First-principles data

gaseous Ti(C5H4SiMe3)(C7H7) (C5H4SiMe3 has SMILES C[Si](C)(C)c1cc[cH-]c1, C7H7 has SMILES C1=CC=C[CH-]C=C1), from the crystal with space group P21/c, 4 formula units per primitive cell, hypothetical packing copied from the Zr analogue by rev-vdW-DF2 -> permanent dipole moment 1.61 D, lowest harmonic vibrational wavenumber 22 cm⁻¹, ⟨Ti–C⟩ 2.260 Å
(100)-oriented HfF4 surface, reaction Hf* + 4 F* + 3 CF3COOH(g) → Hf vacancy + HfF(CF3COO)3(g) + 3 HF(g) at a top Hf atom (originally bonded to 6 F), 1.52 nm^2 surface supercell by HSE06-D3(BJ)//r2SCAN+rVV10 (remark: r2SCAN+rVV10 missed its lab check on which materials etch) -> ΔE_rxn per atom removed (overall reaction) 3.76 eV
reaction cyclo[CH2CH2CHCHCH]* → CpH* + H* on Ru/Si-terminated CsCl-type RuSi(110) by rev-vdW-DF2 (remark: not checked against measurements) -> energy of reaction with all species adsorbed separately -0.01 eV
a-InGaZnO4 at a low density of 5.24 g/cm³, O atom (bonded to 2 In and 1 Ga at 1.80 to 2.20 Å), undefected host, quenched structure no. 3 by LAK on r2SCAN geometries (remark: such values missed their lab check; a learned potential made the glass) -> nuclear quadrupole coupling constant C_Q of ¹⁷O 3.92 MHz
gaseous CrOCl⁺, cation of: chlorooxochromium by ωB97M-V//ωB97X-D3(BJ) (remark: a ground state's spin is unsure) -> spin multiplicity of the ground state 3
Mo(110)-(2×1)-O (θ = 1/2, 3-fold hollow sites), Hf atom (in Cl3Hf; bonded to 3 Cl, and to 2 O of the surface) of reacted HfCl4 (split into Cl3Hf (on Mo and O) and Cl (on Mo)), coverage 0.89 × 10¹⁴ cm⁻² by r2SCAN ΔSCF on r2SCAN+rVV10 geometries (remark: its lab check passed, but had no case like this; its calibration, in a metal, may not carry over; other products may be lower; less sure for a transition metal in a compound) -> binding energy of the Hf 4f7/2 photoemission line (zero at the Fermi level, calibrated using one measured line) 16.48 eV
cubic intermetallic Li2AgIn in F-43m, relaxed using the r2SCAN functional by PBEsol -> ⟨vF⟩ 10.7 ×10⁵ m/s
cubic Al (aluminum) in Fm-3m, substitutional Ir (Ir_Al) by PBEsol + defect scattering theory -> specific residual resistivity (dilute limit) 4.53 μΩ cm per at.%
Sr-doped tetragonal (P42/nmc) ZrO2 with Sr on 3.12% of cation sites and compensating vacancies on 1.56% of O sites, coherent with the (111) plane of the polar phase at -3% biaxial strain, in its own most stable orientation, one SQS supercell (Zr31SrO63) by r2SCAN+rVV10 (remark: the tetragonal cell is distorted, and is tetragonal only on average) -> average Born effective charge of Sr 2.65 e, average Born effective charge of Zr 5.26 e, average Born effective charge of O -2.63 e
bixbyite scandium oxide, interstitial P (P_i) by HSE06 (remark: a lower state may be missing; this method missed its lab check) -> most positive stable charge 5 e
orthorhombic yttrium aluminum silicide (YAlSi) in Cmcm, relaxed using the r2SCAN functional, a the shortest axis and b the longest by PBEsol + Boltzmann transport with a constant mean free path (remark: not checked against measurements) -> Δρ⊥/ρ0 (orbital, averaged over three axes, Bλ = 100 T·nm) 1.3 %, Δρ⊥/ρ0 (orbital, averaged over three axes, Bλ = 1000 T·nm) 40 %, longitudinal Lorentz-force magnetoresistance Δρ/ρ0 (three-axis mean, B × mean free path = 100 T nm) 0.48 %, longitudinal Lorentz-force magnetoresistance Δρ/ρ0 (three-axis mean, B × mean free path = 1000 T nm) 16 %
gas-phase ion-pair formation e⁻ + GaHMe → GaH⁺ + CH3⁻ + e⁻ by B2GP-PLYP-D3(BJ)//ωB97X-D3(BJ) (remark: not checked against measurements) -> thermochemical onset at 0 K 9.86 eV
clean Si0.75Ge0.25(001)-2×1, band of the twist of SiH2 bonded to two Si (mixed with the wag of SiH2 bonded to two Si; one mode per cell) at the reacting site after the step Si2H6(g) → Si2H5* + H* (at the two atoms of one dimer (bare Si and bare Si)), 2.4 nm² cell by PBEsol (remark: not checked against measurements; the product may have lower forms) -> IIR per cell (E ⊥ surface) 0.0 km/mol
the third transition state in the aqueous cleavage of the Si-N bond of Si(NH2)3-NHSiH3 (a cluster model of silicon nitride) by OH⁻, 3 further explicit waters, etchant at 1 mol/L, associative path; at this point: Si-N breaks by B3LYP-D4/C-PCM -> Si–N(leaving group) distance 2.487 Å, modulus of the imaginary frequency ωi 124 cm⁻¹
tetragonal HfSiSe (hafnium silicon selenide) in P4/nmm, relaxed using the r2SCAN functional by HSE06 -> Sharvin conductance per unit area through the (001) plane 0.0761 ×10¹⁵ S/m², Sharvin conductance per unit area through the (100) plane 0.300 ×10¹⁵ S/m², Sharvin conductance per unit area through the (110) plane 0.272 ×10¹⁵ S/m², Sharvin conductance per unit area through the (101) plane 0.284 ×10¹⁵ S/m², Sharvin conductance per unit area through the (111) plane 0.265 ×10¹⁵ S/m²
hexagonal titanium germanide (Ti5Ge3) in P63/mcm, relaxed using the r2SCAN functional by r2SCAN + Boltzmann transport with a constant relaxation time (remark: this method missed its lab check on Hall coefficients for a constant mean free path; a component's sign depends on the scattering that is assumed) -> ordinary Hall coefficient for B ∥ a and ωcτ ≪ 1 at 295 K (RH < 0 for electrons) 0.741 ×10⁻¹⁰ m³/C, ordinary Hall coefficient R0 in the low-field limit (T = 295 K, H ∥ c, negative for electrons) 10.3 ×10⁻¹⁰ m³/C, direction-averaged ordinary low-field Hall coefficient RH at 295 K (negative for electrons) 3.91 ×10⁻¹⁰ m³/C